Simulation summary

formula  case  functional  remark  specific resistance added to the clean boundary's [fΩ m²]  specific resistance [fΩ m²]  mean electron reflection probability [%]  Landauer conductance per area [×10¹⁵ S/m²]
Mn-doped Σ5 (310)[001] symmetric tilt grain boundary in fcc Ir  substitutional (Ir replaced), solute loading 4.28 atoms per nm²  r2SCAN + Landauer transport  this method missed its lab check on pure metals' clean boundaries; the solute changed the boundary's structure; what a magnetic solute adds depends strongly on the functional; may not be converged  -0.013  0.776  61.3  0.7904